First-principles data

full matrix elements in PBEsol, on HSE06's bands run on NaCl-type MgSe, carriers: holes finished: mobility of holes computed using the full matrix elements = 28 cm²/Vs